First-principles data

## a-Si3N4 (4.3 F nm⁻², 4.3 NH nm⁻²), etch step (*N)SiF3 + CF4(g) → *N(CF3) + SiF4(g) (CF4 breaking the last Si-N back bond; once the site has reacted with 2 HF), initial d(Si-F) = 1.57, 1.58, 1.58 Å and d(Si-N) = 1.67 Å at the reacting Si, 1.67 Å bond broken, cell area 1.16 nm²
HSE06-D3(BJ)//r2SCAN+rVV10 results
remark: a structure isn't fully relaxed; its electronic state is in doubt; one patch of a glass that a learned potential made; one site of one small amorphous model; the surface is metastable, as it has a lower form
calculated HOMO–LUMO gap of the thin slab at the transition state, including surface states: 0.52 eV

## rock salt GaN with As on 2.08% of the anion sites, Ga48N47As supercell, zero stress
PBEsol results
remark: the same calculation in r2SCAN+rVV10 missed its lab check
E − E_wz: 882.1 meV per formula unit

## clean (110) surface of molybdenum, band of the C-H stretch of CH3 bonded to Mo and Si (the 2nd highest in wavenumber of 3 such; one mode per cell) at the reacting site before the step F* + SiMe3* → SiMe3F (earlier: SiMe3F dissociates at its bond to F), computational cell 1.1 nm² in area
rev-vdW-DF2 results
remark: such values missed their lab check in r2SCAN+rVV10
vibrational frequency in the harmonic approximation: 2598 cm-1

## C (Fd-3m), Be on C's site next to Ge on C's site, charge -1, spin 1/2, about C3v symmetry, nucleus: C with 4 C at 1.52 to 1.56 Å, 2.67 Å from the atom with the most spin, mean of 3 alike
PBEsol on HSE06 geometries results
A_iso(¹³C): 8.39 MHz
¹³C anisotropic hyperfine parameter b (A∥ = a + 2b): 1.80 MHz
N↑ − N↓ in the atom's Voronoi cell: 0.014 electrons

## amorphous InGaZnO_x (In/Ga/Zn molar ratio 1/4/1), In atom (bonded to 5 O; to 6 O without the defect; 2.48 Å from the defect) at an O vacancy (charge 0; the missing O was bonded to 1 In and 3 Ga; nearest metals Ga at 1.5 Å, Ga at 2.0 Å, Ga at 2.4 Å, In at 2.5 Å and Ga at 3.2 Å)
LAK on r2SCAN geometries results
remark: such values missed their lab check, which had only other elements; a learned potential made the glass
¹¹⁵In quadrupole coupling C_Q (eQV_zz/h): 202 MHz

## amorphous In-Ga-Zn oxide (In:Ga:Zn = 3:2:1), H atom (neighbours In at 1.79 Å (which has 5 O), Ga at 1.91 Å (4 O); nearest O at 2.29 and 2.39 Å) at interstitial H (charge -1; as H on metal; nearest metals In at 1.8 Å, Ga at 1.9 Å, Ga at 2.3 Å, In at 2.6 Å and Ga at 3.7 Å)
HSE06 on r2SCAN geometries results
remark: such values missed their lab check, which had only other elements; a learned potential made the glass; usually not the lowest form at this charge; includes a lasting rearrangement of the glass
NQCC C_Q for ²H: 0.046 MHz
η_Q: 0.50

## amorphous phase of GeS2, reaction S-S + H2 → S-H + H-S of one molecule with one S-S bond, arithmetic mean across 2 typical bonds
rev-vdW-DF2 on r2SCAN+rVV10 geometries results
remark: barely checked against measurements; a learned potential made the glass; probably about 0.2 eV too low, to judge by coupled cluster on molecules; many such bonds gave no path
E_TS − E(lowest state of the molecule beside the bond): 1.91 eV

## In-Zn-O in the amorphous phase (In:Zn at. ratio 5:1), Zn atom (bonded to 4 O; 3.91 Å from the defect) at an O vacancy holding two H (charge +2; as one H on metal and a hydroxyl; the missing O was bonded to 3 In; nearest metals In at 2.0 Å, In at 2.3 Å, In at 2.7 Å, Zn at 2.8 Å and In at 3.5 Å)
HSE06 on r2SCAN geometries results
remark: such values missed their lab check; a learned potential made the glass
⁶⁷Zn NQCC (C_Q): 19.6 MHz

## dimer-reconstructed Si(100)-(2×1) surface with each dimer atom capped by one Cl, etch step (*Si)2(*SiCl)SiCl + Cl(g) → (*Si)(*SiCl)SiCl2 + *Si (Cl• breaking the Si-Si back bond; doped with P; P in place of a subsurface Si, two bonds from the site), periodic surface cell, 1.18 nm² in area
HSE06-D3(BJ)//r2SCAN+rVV10 results
remark: not checked against measurements; the radical is already chemically bound; without the halogen atom's spin-orbit coupling
binding energy of the reactant on the surface before reaction (negative if bound): -2.56 eV

## β-SiC, Rh incorporated on the Si sublattice, 3C polytype, charge -1, spin 1, about Cs symmetry, nucleus: C with 4 Si at 1.87 to 1.89 Å, 4.78 Å from the atom with the most spin, mean of 4 alike
HSE06 results
remark: the ground state is unsure
A_iso(¹³C): 13.1 MHz
¹³C anisotropic hyperfine parameter b (A∥ = a + 2b): 0.89 MHz
N↑ − N↓ in the atom's Voronoi cell: 0.019 electrons
local s-channel spin population (PAW-sphere projection): 0.004 electrons
p contribution to the site's PAW-sphere spin magnetisation: 0.009 electrons

## h-BN (P63/mmc), B on N's site next to interstitial H, at the measured lattice, charge 0, spin 1/2, about Cs symmetry, nucleus: N with 3 B at 1.43 to 1.46 Å, 2.55 Å from the atom with the most spin, mean of 2 alike
HSE06 results
p contribution to the site's PAW-sphere spin magnetisation: 0.015 electrons

## GaN, complex formed by In incorporated on the Ga sublattice and interstitial Ga, charge state +3
r2SCAN results
remark: such values missed their lab check, which had only other elements
Ga 2p initial-state CLS (binding-energy scale, perfect-crystal reference) of one atom at a distance of 2.0 Å from the defect centre: 1.90 eV
Ga 2p binding energy shift from the defect-free crystal in the initial-state approximation, for one atom 2.1 Å from the defect centre (lower value of 2 site types at this distance): 1.61 eV
Ga 2p BE shift vs. defect-free bulk in the initial-state approximation (single atom 2.1 Å from the defect centre, higher-valued of 2 environments at this distance): 2.99 eV
Ga 2p binding energy shift from the defect-free crystal in the initial-state approximation, for one atom 3.9 Å from the defect centre (lower value of 2 site types at this distance): 1.67 eV
initial-state Ga 2p core-level binding energy shift relative to the pristine crystal, averaged over 2 atoms at 3.9 Å from the defect center (higher value of 2 inequivalent site types at that distance): 2.00 eV

## α-Al2O3 (R-3c), Hg on Al's site, net spin 1 μB at charge 0 and 0 μB at charge -1
DD-r2SCAN results
ΔQ (0/-1): 4.21 amu^½ Å
maximum ionic displacement between the 0 and -1 charge states: 0.27 Å

## gaseous GaHBr2, name: dibromohydridogallium
binary-encounter-Bethe (BEB) theory on Hartree-Fock orbitals with an ωB97M-V threshold results
remark: this method missed its lab check
peak electron-impact total ionization cross section (TICS): 10.9 Å²

## o-HfO2 (Pca21, orthorhombic), complex formed by Sr incorporated on the Hf sublattice and a H interstitial defect, charge -1, C1 symmetry, local vibrational mode: the highest of 3, mainly a stretch of O-H
r2SCAN results
remark: the structure may be metastable in r2SCAN
fraction of the mode's kinetic energy localized on the defect's H atom: 0.94
modal KE fraction (O neighbour, 0.97 Å from defect H): 0.06

## AlN, complex formed by Y incorporated on the Al sublattice and the Al vacancy, charge -2, spin 1/2, about Cs symmetry, nucleus: Al with 5 N at 1.86 to 2.23 Å, 1.86 Å from the atom with the most spin
HSE06 results
remark: the isotropic part lacks core polarization
isotropic ²⁷Al HFCC: -32.3 MHz
²⁷Al anisotropic hyperfine constant b (A∥ = a + 2b): 0.80 MHz

## reaction Al(EtCp)I2* → AlI2* + (EtCp)* on Al/Ir-terminated IrAl(110)
harmonic transition-state theory on r2SCAN+rVV10//rev-vdW-DF2 results
remark: the same calculation in rev-vdW-DF2 missed its lab check on barriers; further bonds break past the saddle
log10 of the reverse rate constant in s⁻¹ at 300 °C, per site at unit coverages: 7.6

## β-Ga2O3, Cd incorporated on the Ga sublattice, charge-state-specific ground-state geometry
HSE06 results
remark: the supercell may bias an open shell's anisotropy; not checked against measurements
slope of the defect formation energy versus biaxial strain in the (001) plane (tensile positive) for charge state 0: -167 meV/%
formation energy change per unit tensile strain under [100] uniaxial stress, defect charge 0: -40 meV/%

## reaction Ti(CH3)Cl3* → TiCl3* + CH3* on Si-terminated C54-TiSi2(111) precovered with 8.8 CH3 per nm², slab area 1.36 × 10⁻¹⁴ cm² per cell
RPBE//rev-vdW-DF2 results
remark: the surface itself rearranges; the layer rearranges into a higher form than its reference, and a lower one may exist; may include a further rebuilding of the surface; only an estimate, as no saddle converged; it binds differently on the clean surface
transition-state destabilization relative to the clean surface, both energies referenced to the gas (positive = less stable): 3.11 eV

## reaction Rh(acac)(cod)* → Rh(acac)* + cod* on Rh(211) precovered with 11.2 H per nm², 1.78 nm² cell, acac: acetylacetonate, cod: 1,5-cyclooctadiene
optB88-vdW//rev-vdW-DF2 results
remark: the same calculation in rev-vdW-DF2 missed its lab check on clean surfaces' barriers; a lower path may have been missed; only an estimate, as no saddle converged
reaction barrier measured from the adsorbed reactant: 0.75 eV
apparent activation energy relative to the gas-phase reactant: -1.31 eV

## InAlP2, P-4m2 phase, with 6.25% of P replaced by C (1.4 × 10^21 cm^-3), ordered alloy, neutral dopants in a periodic supercell, undoped r2SCAN lattice parameters, without SOC
HSE06 on r2SCAN geometries results
remark: this method missed its lab check
m*_opt along c (rigid-band model of the undoped host at the same hole density): 0.690 m_e
m*_opt ⊥ c (rigid-band model of the undoped host at the same hole density): 0.656 m_e

## oxygen vacancy (V_O) close to the interface of ZnO(11-20) with amorphous Al2O3, distance to interface 1 = 0.5 Å, in a-Al2O3, nearest neighbors 2 × Al, 1 × Zn
HSE06 results
remark: one site in one model; one charge is only metastable; a lower structure may be missing; this method missed its lab check
+2/0 trap level above the ZnO valence band edge: 3.46 eV
thermodynamic transition level (+2/0), energy below the conduction band edge of ZnO: -0.94 eV
(+2/0) charge transition level above the a-Al2O3 VBM: 3.22 eV
(+2/0) charge transition level below the CBM of amorphous Al2O3: 2.22 eV

## amorphous In-Ga-Zn oxide (In:Ga:Zn = 2:1:2), O atom (neighbours Ga at 1.82 Å (which has 4 O), Zn at 2.02 Å (3 O), In at 2.31 Å (6 O), In at 2.42 Å (6 O); 3.15 Å from the defect) at an O vacancy holding one H (charge +1; as H on metal; the missing O was bonded to 3 In and 1 Zn; nearest metals In at 1.8 Å, Zn at 2.0 Å, In at 2.2 Å, Ga at 3.5 Å and Zn at 3.7 Å)
r2SCAN results
remark: not checked against measurements; a learned potential made the glass; includes a lasting rearrangement of the glass; without the cell's charged background, about 0.2 eV higher per unit of positive charge; with the core hole its sign may differ
initial-state O 1s core-level shift (CLS) from the mean O binding energy in the defect-free film: 0.23 eV
initial-state oxygen 1s core-electron binding energy minus that of the same atom without the defect: 0.70 eV

## amorphous InGaZnO_x (In/Ga/Zn molar ratio 5/1/3), O atom (bonded to 1 In, 1 Ga and 1 Zn; to 1 In, 1 Ga and 2 Zn without the defect; 2.39 Å from the defect) at an O vacancy holding one H (charge +1; as H on metal; the missing O was bonded to 2 In and 2 Zn; nearest metals Zn at 1.9 Å, Zn at 2.0 Å, In at 2.2 Å, In at 2.4 Å and Ga at 3.3 Å)
HSE06 on r2SCAN geometries results
remark: such values missed their lab check; a learned potential made the glass; the sign means little, as η is near 1
C_Q (e²qQ/h) of ¹⁷O: -4.02 MHz

## amorphous InGaZnO_x (In/Ga/Zn molar ratio 2/3/1), O atom (bonded to 1 In and 2 Ga; 3.52 Å from the defect) at interstitial H (charge +1; as a hydroxyl; nearest metals Ga at 2.3 Å, Zn at 2.5 Å, In at 2.6 Å, Ga at 3.0 Å and In at 3.2 Å)
HSE06 on r2SCAN geometries results
remark: such values missed their lab check; a learned potential made the glass
C_Q (e²qQ/h) of ¹⁷O: 5.28 MHz

## fluorinated wurtzite ZnO(10-10), with 11.9 F per nm², ligand transfer F* + BI3 → I* + BFI2, which hands I to a top Zn atom (originally bonded to 4 F and 1 O), 1.34 nm² cell
r2SCAN+rVV10 results
remark: the surface is metastable, as it has a lower form
transition-state Bader charge of the reacting Zn atom: 1.42 e
transition-state Bader charge of the reacting F atom: -0.88 e
transition-state Bader charge of the reacting B atom: 1.27 e
transition-state Bader charge of the reacting I atom: -0.33 e

## AlCl3* dissociation to AlCl2* and Cl* on the Al/Rh-terminated RhAl(110) surface with 15.8 preadsorbed Rh atoms per nm², slab area 1.01 × 10⁻¹⁴ cm² per cell
r2SCAN+rVV10//rev-vdW-DF2 results
remark: the same calculation in rev-vdW-DF2 missed its lab check on clean surfaces' barriers
apparent activation energy relative to the gas-phase reactant: -2.76 eV

## overlayer of Al2O3 on (001)-oriented GaAs terminated by arsenic atoms, As atom (bonded to 1 As at 2.52 Å and 2 Ga at 2.52 to 2.55 Å; 1.5 Å from the defect's centre; 0.8 Å into the GaAs from the interface) at an As dangling bond (backed by two Ga) with added Cl (charge 0; 0.5 Å into the GaAs from the interface) in a stack
PBEsol ΔSCF on HSE06 geometries results
remark: atoms' shifts narrowly missed their lab check; one small model of the interface; the passivant doesn't stay bonded at the defect; the defect has rebonded away from its first site
As 3d BE shift (reference: mean line position inside defect-free GaAs): 0.18 eV
As 3d initial-state shift with respect to the average binding energy in the interior of the GaAs without the defect: 0.19 eV
contribution of final-state effects to the arsenic 3d XPS peak shift from the mean position inside the GaAs without the defect: -0.01 eV

## free-standing β-Ga2O3 (100) slab (C2/m phase) with 6 cation layers, 2×1 periodicity, unpassivated, Sc substituted for Ga at 1 per 35 Å² cell in cation layer 2 from the surface, orientation indexed to a = 12.2 Å, b = 3.0 Å, c = 5.8 Å
one-shot HSE06 on r2SCAN+rVV10 orbitals and geometries results
remark: the same calculation in r2SCAN+rVV10 missed its lab check
segregation energy relative to the film centre, negative if favourable: -0.066 eV per Sc

## α-cristobalite SiO2(101) with 4.9 single silanols per nm², N atom (in C6H16HfN2O; bonded to 2 C and Hf; N-C 1.44 to 1.45 Å, N-Hf 2.16 Å) of the adsorbed product of the step O-Hf(NEtMe)3* + O → O-HfO(NEtMe)2* + NEtMe (earlier: Hf(NEtMe)4 binds at O-H and loses NEtMe as HNEtMe), coverage 0.61 per nm²
HSE06 ΔSCF on r2SCAN+rVV10 geometries results
remark: its lab check passed, but had no case like this; the product may have lower forms; less sure, as electrons probably drifted into a level that the hole pulls down; about the mean of a spin-split line
N 1s BE (vs. E_vac of the adsorbate-free surface, one-point calibration to experiment): 403.68 eV

## V_C near the interface of Al2O3 on the 4H polytype of SiC, (0001) face, Al2O3 on C-face 4H-SiC(000-1), interface 2, 5.9 Å deep in the 4H-SiC, site with 4 Si neighbours
r2SCAN results
remark: one site in one model; shallow levels aren't counted
stable charge state at the VBM of 4H-SiC: 2 e
q(E_F = E_C), 4H-SiC: -2 e

## In-Ga-O in the amorphous phase (In:Ga at. ratio 1:2), O atom (bonded to 3 Ga; 3.49 Å from the defect) at interstitial H (charge -1; as a hydroxyl; nearest metals Ga at 2.4 Å, In at 2.8 Å, Ga at 2.9 Å, Ga at 3.1 Å and Ga at 3.4 Å)
HSE06 on r2SCAN geometries results
remark: such values missed their lab check; a learned potential made the glass; metals trap two of the electrons, and in HSE06 such forms are almost never as stable as charge +1
C_Q (e²qQ/h) of ¹⁷O: 6.27 MHz